First-principles data

| Crystal | Case | Theory | Remark | Result |
|---|---|---|---|---|
| additional Mn atom in F-doped silica glass (SiOF) with 7% F | total charge +2, EF halfway between the band edges, sample mean over cells with the metal at each cell's lowest-energy site | HSE06 on r²SCAN geometries | not checked against measurements; the glass is a bond-switching model | solution energy (against a free Mn atom) -1.34 eV |
| Al(CH3CH(CH2)CH3)3 adsorbed on Al-terminated θ-CuAl2(001) precovered with 7.1 Cl per nm² | 1.83 nm² surface supercell | RPBE//rev-vdW-DF2 | the same calculation in rev-vdW-DF2 missed its lab check on clean surfaces; the surface itself rearranges; it may split as it lands; an adsorbed state may be short-lived; it binds differently on the clean surface | change in adsorption energy from the clean surface (positive if weaker) 0.27 eV |
| a-In–Ga–Zn–O with cation ratio In:Ga:Zn = 2:3:1 | Zn atom (neighbours O at 2.02, 2.06, 2.08 and 2.18 Å; H at 1.69 Å; nearest metal In at 3.21 Å; 1.69 Å from the defect) at an O vacancy holding one H (charge -1; as H on metal; the missing O was bonded to 1 In, 1 Ga and 1 Zn; nearest metals In at 1.8 Å, Zn at 2.1 Å, Ga at 2.3 Å, In at 3.2 Å and In at 3.3 Å) | LAK ΔSCF on r²SCAN geometries | not checked against measurements; a learned potential made the glass; it may ionize in a larger cell; metals trap two of the electrons, and in HSE06 such forms are almost never as stable as charge +1; includes a lasting rearrangement of the glass; without the cell's charged background, about 0.2 eV higher per unit of positive charge | core-level Zn 2p binding-energy shift (relative to its element's mean in the defect-free film) -0.50 eV |
| lone Zn adatom on stepped Pd(111) at the B step (triangular microfacet) | - | transition-state theory on RPBE with PBEsol's prefactor | the same calculation in r2SCAN+rVV10 missed its lab check on barriers; the slab's magnetism may be an artefact | rate per path of descending the step by a hop (25 °C) 1.2e+07 s⁻¹; rate per path of descending the step by a hop (100 °C) 1.4e+08 s⁻¹; rate per path of descending the step by a hop (250 °C) 2.4e+09 s⁻¹; rate per path of descending the step by a hop (400 °C) 1.2e+10 s⁻¹ |